Computed values

According to r2SCAN+rVV10 + harmonic transition-state theory, an S vacancy near the interface of amorphous Al2O3 on one-layer MoS2 (1.5 Å into the monolayer MoS2 from interface 1, total charge +2, reaction: H in the S vacancy + H on a nearby anion → the vacancy + H2) (remark: one path at one site in one model; only H's modes are counted; no tunnelling; not checked against measurements) has a deuterium kinetic isotope effect (k_H/k_D) on the forward rate constant at 125 °C of 0.9 and a deuterium kinetic isotope effect (k_H/k_D) on the forward rate constant at 400 °C of 1.0.